## ZrTi$_{2}$Se$_{2}$Te$_{4}$ in P3m1, ε$_{biax}$ = -0.8% in the (0001) plane
r2SCAN+rVV10 results
cell parameter a: 3.694 Å
c lattice constant: 20.92 Å
ρ: 5.745 g/cc
average nearest-neighbor distance: 2.759 Å
minimum first-shell distance around Ti: 2.630 Å
longest Ti bond length in the first coordination shell: 2.778 Å